DFT results

compound, symmetry, method, remark, mixing energy relative to Ba₂InTe₄ and Ba₂InSe₄ in the P21/m structure [meV per atom]
triclinic Ba₄In₂Te₃Se₅, "P1, triclinic", HSE06 hybrid DFT, doubtful: it includes the strain energy of another functional's geometry, 10.91